Simulation summary

compound & space group & case & functional & remark & result \\
\hline
amorphous In-Zn oxide (In:Zn = 5:1) & - & O atom (bonded to 4 In; 3.37 Å from the defect) at an O vacancy holding two H (charge +2; as one H on metal and a hydroxyl; the missing O was bonded to 2 In and 1 Zn; nearest metals Zn at 1.9 Å, In at 2.3 Å, In at 2.5 Å, Zn at 2.7 Å and In at 3.4 Å) & r²SCAN & not checked against measurements; a learned potential made the glass; without the cell's charged background, about 0.2 eV higher per unit of positive charge; with the core hole its sign may differ & initial-state O 1s binding-energy shift (relative to its element's mean in the defect-free film) -0.07 eV; initial-state O 1s binding-energy shift (relative to the same atom without the defect) 0.00 eV \\
ZrSiO4 & I41/amd & N on O's site, charge +3, spin 1, about C1 symmetry & PBEsol on HSE06 geometries & this charge is never the stable one; a lower, rearranged state exists & net spin on all the N atoms 1.39 electrons; net spin on all the O atoms 0.55 electrons; net spin on all the Si atoms 0.03 electrons; net spin on all the Zr atoms 0.04 electrons \\
clean p(2×2)-reconstructed Si(100) surface with asymmetric dimers & - & band of the Hf-N stretch of N bonded to two C and Hf (mixed with the symmetric Hf-C stretch of CH bonded to two C and Hf; the lower in wavenumber of 2 such; one mode per cell) at the reacting site after the step HfCp(NMe2)3 → Hf(C5H5)(NMe2)2* + NMe2*, 1.2 nm² supercell & GGA-PBEsol & not checked against measurements; the product may have lower forms; rough, from few k-points & infrared intensity (per cell, summed over both in-plane directions) 11 km/mol \\
tantalum diboride & P6/mmm & vacancy-mediated In diffusion, Ta-site substitutional–vacancy pair, vacancy also on the Ta site & PBEsol on r²SCAN geometries & not checked against measurements; activation energies built on it missed their lab check & migration barrier (within the (001) plane) 5.93 eV; upper bound on the migration barrier (in all three dimensions) 8.40 eV; top of the highest hop in which the guest moves (above the lowest guest-vacancy pair) 0.86 eV \\
SnO2 (P42/mnm) with I on 2.08% of the O sites (1.1×10²¹ cm⁻³) & - & periodic array of neutral dopants, at the undoped r2SCAN lattice, site symmetry m, no spin-orbit coupling & LAK on r²SCAN geometries & the same calculation in HSE06 missed its lab check; another form is close in energy, and other methods may prefer it & optical effective mass along c (undoped host with as many electrons in rigid bands) 0.358 m_e; optical effective mass perpendicular to c (undoped host with as many electrons in rigid bands) 0.439 m_e \\
monoclinic ZrO2 & P21/c & Ga on Zr's site next to Hf on Zr's site, charge 0, spin 1/2, about C1 symmetry, nucleus: Hf with 7 O at 2.04 to 2.27 Å, part of the defect, 5.76 Å from the atom with the most spin & PBEsol on HSE06 geometries & a lower, rearranged state exists & net spin on the atom (in its Voronoi cell) 0.000 electrons \\
dissociation of adsorbed Nb(CH$_{3}$)$_{3}$Cl$_{2}$ into adsorbed Nb(CH$_{3}$)$_{2}$Cl$_{2}$ and CH$_{3}$ on Si-terminated NbSi$_{2}$(10-12) with 9.8 preadsorbed H atoms per nm² & - & 1.53 nm² surface supercell & harmonic transition-state theory on rev-vdW-DF2 & this method missed its lab check on clean surfaces' barriers; the layer rearranges into a higher form than its reference, and a lower one may exist; may be too fast, as any rise to the separated fragments isn't counted & log10 of the forward rate constant in s⁻¹ (200 °C) 11.4; log10 of the forward rate constant in s⁻¹ (300 °C) 11.7; log10 of the forward rate constant in s⁻¹ (400 °C) 12.0; log10 of the reaction probability per collision from the gas (300 °C, if the layer doesn't block it) -1.1 \\
α-Al2O3 & R-3c & La on Al's site next to Mg on Al's site, charge 0, spin 1/2, about C1 symmetry, nucleus: Al with 6 O at 1.79 to 2.00 Å, 1.97 Å from the atom with the most spin & r²SCAN on HSE06 geometries & the isotropic part lacks core polarization & isotropic ²⁷Al hyperfine coupling a -12.6 MHz; axial ²⁷Al hyperfine coupling b (A∥ = a + 2b) 0.60 MHz \\